Simulation summary

With HSE, we obtain for RaBaPb (Pnma) a calculated VBM–CBM gap of 0.19 eV.

In the lab, PbSnF4 (fluorite, Fm-3m) shows a band gap of 3.5 eV (quenched to room temperature). Calculations on PbSnF4 (Pmmn) with HSE yield a calculated VBM–CBM gap of 4.49 eV.